Computed values

Formula  System  Functional  Remark  Result
β-Si3N4(0001) with 6.0 NH2/nm² and 6.0 NH/nm²  band of the Si-N stretch of NH2 bonded to Si (mixed with the motion of the slab's own bonds; one mode per cell) at the reacting site before the step N-MoF5* + N2H4 → N-MoF4(NHNH2)* + HF (earlier: MoF6 binds at N-H and loses F as HF; one surface proton had also moved), slab model with a cell area of 1.5 nm²  DFT (PBEsol)  -  avg. bond length (stretching bonds) 1.721 Å
otherwise H-terminated Si(110)  band of the Si-Si stretch of SiH3 bonded to Si (mixed with the motion of the slab's own bonds; one mode per cell) at the reacting site before the step SiH3* → SiH* + H2(g) (at two bonded surface atoms (Si-SiH3 and Si-H)), slab model with a cell area of 1.3 nm²  DFT (PBEsol)  -  avg. bond length (stretching bonds) 2.357 Å
α-cristobalite SiO2(101) with 4.9 single silanols per nm²  band of the O-H stretch of hydrogen-bonded OH bonded to Si (one mode per cell) at the reacting site after the step O-H* + RuCp2 → O-Ru(C5H5)* + CpH, 1.6 nm² cell  r2SCAN+rVV10  the product may have lower forms  avg. bond length (stretching bonds) 0.977 Å; bond-projected interatomic force constant in Cartesian coordinates 43.5 eV/Å²; hydrogen-bonding distance r(H···O) 2.10 Å
otherwise H-terminated Ge(110)  band of the Ge-H stretch of GeH bonded to four Ge (one mode per cell) at the reacting site after the step GeH3* → GeH* + H2(g) (at two bonded surface atoms (Ge-GeH3 and Ge-H)), slab model with a cell area of 1.4 nm²  rev-vdW-DF2  the product may have lower forms  avg. bond length (stretching bonds) 1.562 Å
amorphous Al2O3 surface with 7.2 fluorine atoms per square nanometer  band of the antisymmetric Al-F stretch of F bonded to two Al (mixed with the motion of the slab's own bonds; one mode per cell), slab model with a cell area of 1.1 nm²  r2SCAN+rVV10  one small patch, and a learned potential made the glass  avg. bond length (stretching bonds) 1.783 Å; bond-projected interatomic force constant in Cartesian coordinates 9.8 eV/Å²
hydroxylated m-HfO2(001) surface at a bridging OH coverage of 7.6 nm⁻²  band of the O-H stretch of hydrogen-bonded OH bonded to two Hf (the higher in wavenumber of 2 such; one mode per cell) at the reacting site after the step O-H* + SiMe3(NMe2) → O-SiMe3* + HNMe2, slab model with a cell area of 1.1 nm²  rev-vdW-DF2  the product may have lower forms  avg. bond length (stretching bonds) 1.000 Å
H-terminated Si0.5Ge0.5(100)-(2×1) (one H per dimer atom)  band of the Ge-H stretch of GeH bonded to Ge and two Si (2 modes per cell), slab model with a cell area of 1.2 nm²  rev-vdW-DF2  one random arrangement of the alloy  avg. bond length (stretching bonds) 1.555 Å